First-principles data

## C6At6 (P21/c)
rVV10 results
bulk modulus B_0: 24 GPa

## Hf3ZnO (Cmcm)
r2SCAN+rVV10 results
remark: doubtful: it includes the strain energy of another functional's geometry
E_f: -1.26 eV per atom

## KIn3As2Se2 (P-4m2)
PBE0 results
computed E_g: 1.74 eV

## germanium(IV) oxide (C2/m), +1% uniaxial strain along [001], other dimensions held
SevenNet-0 (machine-learned potential) results
strain energy E_s: 0.244 meV/atom
uniaxial stress (tension positive): 0.358 GPa